amorphous phase of InGaZnO₄ (3 K/ps quench), Zn atom (bonded to 4 O; 3.95 Å from the defect) at an O vacancy (charge 0; the missing O was bonded to 2 In, 1 Ga and 1 Zn; nearest metals Zn at 1.5 Å, In at 1.9 Å, Ga at 2.1 Å, In at 3.0 Å and Ga at 3.6 Å) by HSE06 on r2SCAN geometries (remark: such values missed their lab check; a learned potential made the glass; includes a lasting rearrangement of the glass) → quadrupole coupling C_Q of ⁶⁷Zn -26.5 MHz
Sc₉Ni₅Ge₈ in Immm, crystal structure from r²SCAN, cell edges a, b, c in order of increasing length by HSE → product ρλ of resistivity and mean free path (constant mean free path, along a) 14.3 ×10⁻¹⁶ Ω m², product ρλ of resistivity and mean free path (constant mean free path, along b) 36.3 ×10⁻¹⁶ Ω m², product ρλ of resistivity and mean free path (constant mean free path, along c) 58.6 ×10⁻¹⁶ Ω m², product ρλ of resistivity and mean free path (constant mean free path, from the conductivity's mean over directions) 26.1 ×10⁻¹⁶ Ω m²
gas-phase dissociative ionization e⁻ + In(MeCp)Me → In(MeCp) + CH3⁺ + 2 e⁻ by ωB97M-V//ωB97X-D3(BJ) (remark: not checked against measurements) → thermochemical threshold energy at 0 K 9.99 eV
amorphous InGaZnO_x (In/Ga/Zn molar ratio 4/1/1), O atom (bonded to 4 In at 2.10 to 2.23 Å), undefected host, quenched structure no. 2 by LAK on r2SCAN geometries (remark: such values missed their lab check; a learned potential made the glass; the sign means little, as η is near 1) → quadrupole coupling C_Q of ¹⁷O -2.51 MHz
amorphous InGaZnO_x (In/Ga/Zn molar ratio 5/1/6), Zn atom (with a share of the trapped electrons; neighbours O at 1.98, 1.98 and 1.99 Å; nearest metal In at 2.61 Å; 4.49 Å from the defect) at an O vacancy holding one H (charge -1; as H on metal; the missing O was bonded to 1 In, 1 Ga and 1 Zn; nearest metals Ga at 1.6 Å, In at 2.2 Å, Zn at 2.9 Å, In at 3.3 Å and In at 3.5 Å) by LAK ΔSCF on r2SCAN geometries (remark: not checked against measurements; a learned potential made the glass; it may ionize in a larger cell; metals trap two of the electrons, and in HSE06 such forms are almost never as stable as charge +1; without the cell's charged background, about 0.2 eV higher per unit of positive charge) → core-level Zn 2p binding-energy shift (relative to its element's mean in the defect-free film) -0.61 eV
hydroxylated monoclinic HfO2(-111), with 2.3 terminal OH and 2.3 bridging OH per nm², Cl atom (in Cl2HHfO; bonded to Hf, and to Hf of the surface) of the adsorbed product of the step O-HfCl3* + H2O → O-HfCl2(OH)* + HCl (earlier: HfCl4 binds at O-H and loses Cl as HCl), coverage 0.76 per nm² by r2SCAN+rVV10 (remark: the product may have lower forms) → bond length Cl-Hf 2.60 Å, bond length Cl-Hf (to the surface) 2.76 Å, height above the adsorbate-free surface's top heavy atom 0.9 Å
zincblende gallium(III) arsenide, point defect N_As, neutral charge state by r2SCAN + T-matrix (remark: not checked against measurements) → resonant phonon-scattering frequency 3.6 THz
Si nitride Si-N bond cleavage by F⁻ (Si(NH₂)F₂-N(SiH₃)₂ cluster, water as solvent), 3 extra explicit H2O, [etchant] = 1 M, associative pathway by ωB97M-V/SMD//B3LYP-D4 (remark: this method missed its lab check; probably overstates the barrier, as another protonated group would leave first; ωB97M-V's Si-N barriers are far below those from measured etch rates) → Gibbs energy barrier at 25 °C (largest rise from the reactants or any minimum reached first) 71.6 kJ/mol, log10 of the Eyring rate per bond in s⁻¹ (25 °C, 1 mol/L of etchant) 0.3
the aqueous cleavage of the Si-O bond of Si(OSiH3)2(CH3)-OSiH3 (a cluster model of a low-k organosilicate) by HF2⁻ with NH4⁺, 3 further explicit waters, etchant at 1 mol/L, its parts already together, associative path by B3LYP-D4/C-PCM (remark: this method missed its lab check) → Gibbs energy rise at 25 °C (between the two points that set ωB97M-V's barrier) 75.3 kJ/mol
conversion of the adsorbates Al(CH₃CH(CH₂)CH₃)3Br and ScBr₂ into the adsorbates Al(CH₃CH(CH₂)CH₃)2Br and Sc(CH₃CH(CH₂)CH₃)Br₂ on Al₃Sc(111) terminated by a mixed Al–Sc layer by optB88-vdW//rev-vdW-DF2 (remark: the same calculation in rev-vdW-DF2 missed its lab check; the saddle is only one stage's, and another may be higher; DFT didn't follow the whole path) → activation barrier from the separately adsorbed reactants 0.58 eV
zincblende SiGe in F4̄3m, point defect Mn_Si, ordered compound, not a random alloy, M_tot(q = -1) = 4 μB, M_tot(q = -2) = 5 μB by DD-r2SCAN (remark: such values missed their lab check) → relaxation energy (charge -1, from the geometry of charge -2) 0.08 eV, Huang Rhys factor (charge -1, from the geometry of charge -2) 5.6, effective phonon energy (charge -1, along the -1/-2 configuration coordinate) 14 meV, relaxation energy (charge -2, from the geometry of charge -1) 0.08 eV, Huang Rhys factor (charge -2, from the geometry of charge -1) 5.9, effective phonon energy (charge -2, along the -1/-2 configuration coordinate) 14 meV
Mn at the Ir Σ11 (113) symmetric tilt GB with [11̄0] tilt axis (fcc), solute at the Ir site with the most free volume, 1 atom per 0.86 nm² by r²SCAN (remark: this method missed its lab check) → segregation energy from a substitutional site in bulk Ir (negative if bound) -0.06 eV